Formula  Symmetry  System  Theory  Smallest-magnitude principal component of the carbon-13 HFC tensor [MHz]  Principal ¹³C hyperfine coupling constant of intermediate magnitude [MHz]  Largest-magnitude principal value of the ¹³C hyperfine tensor [MHz]  Core spin-polarisation contribution to the ¹³C Fermi contact term [MHz]
carbon (C)  Fd-3m, cubic  substitutional selenium dopant (Se_C), charge +1, spin 1/2, about Cs symmetry, nucleus: C with 4 C at 1.52 to 1.56 Å, 2.46 Å from the atom with the most spin  DFT-HSE06  40.8  41.1  43.3  1.59
3C-silicon carbide  -  zinc on the silicon site (Zn_Si), 3C polytype, charge 0, spin 1, about C3v symmetry, nucleus: C with 4 Si at 1.88 to 1.89 Å, 2.95 Å from the atom with the most spin, mean of 3 alike  DFT-HSE06  1.37  1.45  6.64  -1.82